DFT results

| formula | space group | case | theory | calculated Eg [eV] |
|---|---|---|---|---|
| Al3GaP2Sb2 | Cm | (010) slab, 8.2 Å film | HISS | 1.88 |